Computed values

Ca4PBiBr2 (P2/m) | r²SCAN (remark: doubtful) | electron effective mass m* 0.41 m_0
B2NP (Pmc21) | HLE17 (remark: doubtful) | electron effective mass m* 0.38 m_0
BaTiP2O8 (P-3m1) | LDA+U | electron effective mass m* 1.12 m_0
Tl4CuAg3S4 (I-42m) | rVV10 (remark: doubtful: the gap is so narrow that the bands may be inverted) | electron effective mass m* 0.15 m_0
Br$_{3}$Cl$_{3}$K$_{2}$Te (Cm) | r²SCAN+rVV10 (remark: doubtful) | electron effective mass m* 0.65 m_0
BaCaAuSb (F-43m) | WC | electron effective mass m* 0.13 m_0
ordered AlSb$_{0.4}$As$_{0.6}$ (Cm) | WC | electron effective mass m* 0.33 m_0
Cd3PbS3Te (P3m1) | HISS | electron effective mass m* 0.30 m_0
CdMgO$_{5}$Zn$_{3}$ (R3m) | GGA-PBEsol | electron effective mass m* 0.14 m_0
HKSe (R3m) | HSE03 | electron effective mass m* 0.34 m_0
CaN$_{2}$Sn (I$\bar{4}$2d) | SOGGA | electron effective mass m* 0.23 m_0
InAl4Sb5 (I-4) | GGA-PBEsol (remark: doubtful) | electron effective mass m* 0.16 m_0